amorphous Si₃N₄ with 4.3×10¹⁴ cm⁻² NH₂ and 4.3×10¹⁴ cm⁻² NH, (cyclopentadienyl)tris(dimethylamido)hafnium adsorbed on a full inhibitor layer of methanesulfonic acid (bound by MeSO3H + NH2* → CH3SO3* + NH3; 3.4 per nm²), 1.16 nm² cell; r2SCAN+rVV10 (remark: not checked against measurements; one patch of a glass that a learned potential made; the slab has a lower form); molecular adsorption energy (negative if bound) -0.81 eV
clean tungsten (110) surface, tricarbonyl(trimethylenemethane)ruthenium adsorbed on a full inhibitor layer of 3-hexyne (bound by hexyne → C6H9* + ½ H2; 3.4 per nm²), less one molecule per cell,, 1.48 nm² cell; r2SCAN+rVV10 (remark: not checked against measurements); molecular adsorption energy (negative if bound) -1.06 eV